Calculated properties

Task: estimate the BEEF-vdW, on RPBE's structures result for the (100) surface of Pt12Si5 [P4/n].
Answer: energy of adsorption E_ad of hydrogen at the BEEF-vdW level -0.14 eV, adsorption energy ΔE_ads of CO calculated with the BEEF-vdW functional -1.43 eV and difference in adsorption energies (H minus CO) at the BEEF-vdW level 1.28 eV

Q: What does BEEF-vdW, on RPBE's structures give for the NbTiSi4(311) surface [F222, No. 22] (slab: large)?
A: The energy of adsorption E_ad of hydrogen at the BEEF-vdW level is -0.13 eV.

Q: What does BEEF-vdW, on RPBE's structures give for the GaNi12B5(111) surface [Immm, No. 71]?
A: The energy of adsorption E_ad of hydrogen at the BEEF-vdW level is -0.47 eV, the adsorption energy ΔE_ads of CO calculated with the BEEF-vdW functional is -1.51 eV and the difference in adsorption energies (H minus CO) at the BEEF-vdW level is 1.03 eV.

Q: What does BEEF-vdW, on RPBE's structures give for the Al4GaTi2Ge(31-2) surface [C2/m, No. 12] (slab: large)?
A: The energy of adsorption E_ad of hydrogen at the BEEF-vdW level is -0.24 eV, the energy of adsorption E_ad of nitrogen at the BEEF-vdW level is -1.08 eV and the BEEF-vdW adsorption energy of H relative to that of N is 0.84 eV.

Task: estimate the BEEF-vdW, on RPBE's structures result for the GaNbGe(110) surface [Fdd2, No. 43] (slab: large).
Answer: energy of adsorption E_ad of hydrogen at the BEEF-vdW level -0.35 eV, energy of adsorption E_ad of nitrogen at the BEEF-vdW level -0.98 eV and BEEF-vdW adsorption energy of H relative to that of N 0.64 eV

Q: What does BEEF-vdW, on RPBE's structures give for the Au11PtTa3Ti17C16(0001) surface [P3m1, No. 156]?
A: The energy of adsorption E_ad of hydrogen at the BEEF-vdW level is 0.26 eV, the adsorption energy ΔE_ads of OH calculated with the BEEF-vdW functional is 0.64 eV and the difference in adsorption energies (H minus OH) at the BEEF-vdW level is -0.39 eV.

Q: What does BEEF-vdW, on RPBE's structures give for the Ti2CN(001) surface [P4/nmm, No. 129] (slab: large)?
A: The energy of adsorption E_ad of hydrogen at the BEEF-vdW level is 0.61 eV.

Task: estimate the BEEF-vdW, on RPBE's structures result for the WTi7C8(100) surface [Fm-3m, No. 225] (slab: large).
Answer: energy of adsorption E_ad of hydrogen at the BEEF-vdW level -0.24 eV

Q: What does BEEF-vdW, on RPBE's structures give for the (010) surface of ScAu2Ga [Cmcm] (slab: large)?
A: The energy of adsorption E_ad of hydrogen at the BEEF-vdW level is -0.11 eV, the energy of adsorption E_ad of sulfur at the BEEF-vdW level is -1.31 eV and the BEEF-vdW adsorption energy of H relative to that of S is 1.20 eV.

Q: What does BEEF-vdW, on RPBE's structures give for the Hf6C5H(131) surface [C2/m, No. 12]?
A: The energy of adsorption E_ad of hydrogen at the BEEF-vdW level is -0.23 eV, the energy of adsorption E_ad of sulfur at the BEEF-vdW level is -2.26 eV and the BEEF-vdW adsorption energy of H relative to that of S is 2.03 eV.

Q: What does BEEF-vdW, on RPBE's structures give for the Ti2HfCN2(01-12) surface [P-3m1, No. 164] (slab: large)?
A: The energy of adsorption E_ad of hydrogen at the BEEF-vdW level is -0.13 eV.

Q: What does BEEF-vdW, on RPBE's structures give for the Al5Cu2Mn9(001) surface [P4mm, No. 99] (slab: large)?
A: The energy of adsorption E_ad of hydrogen at the BEEF-vdW level is -0.05 eV, the energy of adsorption E_ad of nitrogen at the BEEF-vdW level is -1.18 eV and the BEEF-vdW adsorption energy of H relative to that of N is 1.14 eV.

Task: estimate the BEEF-vdW, on RPBE's structures result for the Au3PtTa2Ti4C4(0001) surface [R-3m, No. 166] (slab: large).
Answer: energy of adsorption E_ad of hydrogen at the BEEF-vdW level 0.38 eV, adsorption energy ΔE_ads of OH calculated with the BEEF-vdW functional 0.72 eV and difference in adsorption energies (H minus OH) at the BEEF-vdW level -0.34 eV

Q: What does BEEF-vdW, on RPBE's structures give for the (110) surface of inverse Heusler Fe2CoSi [F-43m] (slab: large)?
A: The energy of adsorption E_ad of hydrogen at the BEEF-vdW level is -0.61 eV, the energy of adsorption E_ad of nitrogen at the BEEF-vdW level is -0.51 eV and the BEEF-vdW adsorption energy of H relative to that of N is -0.10 eV.

Task: estimate the BEEF-vdW, on RPBE's structures result for the Au7Cu11Si2(001) surface [P1, No. 1].
Answer: energy of adsorption E_ad of hydrogen at the BEEF-vdW level -0.06 eV, energy of adsorption E_ad of oxygen at the BEEF-vdW level -0.57 eV and BEEF-vdW adsorption energy of H relative to that of O 0.50 eV

Task: estimate the BEEF-vdW, on RPBE's structures result for the Hf2S3(100) surface [Fddd, No. 70] (slab: large).
Answer: energy of adsorption E_ad of hydrogen at the BEEF-vdW level 0.06 eV

Task: estimate the BEEF-vdW, on RPBE's structures result for the W4Ta3C3(001) surface [I4/mmm, No. 139] (slab: large).
Answer: energy of adsorption E_ad of hydrogen at the BEEF-vdW level -0.26 eV

Q: What does BEEF-vdW, on RPBE's structures give for the Cu2Sb-type manganese aluminum germanide(111) surface (slab: large)?
A: The energy of adsorption E_ad of hydrogen at the BEEF-vdW level is -0.40 eV, the energy of adsorption E_ad of sulfur at the BEEF-vdW level is -1.75 eV and the BEEF-vdW adsorption energy of H relative to that of S is 1.35 eV.